First-principles data

compound & space group & case & functional & remark & result \\
\hline
HfTiGe2 & Pmma & +1.5% biaxial strain in the (001) plane & optB88-vdW & - & density of states within about 0.2 eV of the Fermi level 0.473 states/eV per atom; energy relative to the unstrained cell 6.230 meV/atom; mean in-plane stress, positive in tension 3.660 GPa \\
PdPtSi$_2$ & Pmn2$_1$, orthorhombic & - & r2SCAN+rVV10 & - & density of states within about 0.2 eV of the Fermi level 0.212 states/eV per atom \\
Cu$_2$H$_2$OS & Pm, monoclinic & +1.6% biaxial strain in the (001) plane, other dimensions held & PBE & - & energy relative to the unstrained cell 1.755 meV/atom; mean in-plane stress, positive in tension 1.746 GPa \\
BiO$_6$Sn$_2$Ta & Pmm2, orthorhombic & - & HSE06@PBE & - & theoretical band gap 2.6 eV \\
Ge$_3$Si$_8$Sn & P3m1, trigonal & -1.2% biaxial strain in the (0001) plane & PBEsol & - & lattice constant a 3.883 Å; lattice constant c 19.64 Å; density 3.635 g/cm³; mean distance to the nearest neighbour 2.380 Å; shortest distance from Si to its first shell of neighbours 2.346 Å; longest distance from Si to its first shell of neighbours 2.586 Å \\
BiLi$_2$O$_6$V & R3, rhombohedral & +2% biaxial strain in the (0001) plane & PBEsol & - & lattice constant a 5.313 Å; lattice constant c 13.98 Å; density 5.390 g/cm³; mean distance to the nearest neighbour 1.941 Å; shortest distance from Bi to its first shell of neighbours 2.074 Å; longest distance from Bi to its first shell of neighbours 2.229 Å \\
LiRhSc$_2$ & Fm$\bar{3}$m, cubic & - & WC & - & formation energy -0.5 eV per atom \\
cesium strontium bromide & Pnma, orthorhombic & +2% biaxial strain in the (001) plane & PBE & doubtful & hole mass (harmonic mean over directions) 4.180 m_e \\
GaTe$_8$V$_4$ & F$\bar{4}$3m, cubic & - & LDA (VWN) & - & density of states within about 0.4 eV of the Fermi level 0.714 states/eV per atom; spin polarisation near the Fermi level 24.44 %; largest spin moment on one atom 1.471 μB \\
h-boron nitride & - & - & GFN1-xTB (tight binding) & - & lowest optical phonon at the zone centre (negative if imaginary) 18.31 cm⁻¹ \\
ordered Cd$_{0.5}$Zn$_{0.5}$S & P6$_3$mc, hexagonal & +2% biaxial strain in the (10-10) plane, other dimensions held & Stillinger-Weber (force field) & - & energy relative to the unstrained cell 9.339 meV/atom; mean in-plane stress, positive in tension 3.150 GPa \\
Al$_2$ClSb & P$\bar{6}$m2, hexagonal & - & rev-vdW-DF2 & - & formation energy -0.1 eV per atom \\